Simulation summary

- amorphous SiO2 with 4.1 OH per nm², band of the C-C stretch of CH3 bonded to C (mixed with the rock of CH3 bonded to C; the higher in wavenumber of 2 such; 2 modes per cell) at the reacting site after the step O-H* + SiMe3(NEt2) → O-SiMe2(NEt2)* + CH4, 1.5 nm² cell: PBEsol (remark: not checked against measurements; one small patch, and a learned potential made the glass; the product may have lower forms; rough, from few k-points) in-plane IR intensity per cell (x + y) 72 km/mol